Simulation summary

AlI3* dissociating to AlI2* + I* on Al/Ni-terminated NiAl(110) at 3.0 Me-amd/nm², 1.64 nm² cell, Me-amd: N,N'-dimethylacetamidinate; optB88-vdW//rev-vdW-DF2 (remark: the same calculation in rev-vdW-DF2 missed its lab check on clean surfaces' barriers; a pose with a barely broken bond is lower; an adsorbed state may be short-lived; it may split as it lands; no saddle, as the path falls straight to the products); E_max(proposed path) − E(adsorbed reactant) 0.40 eV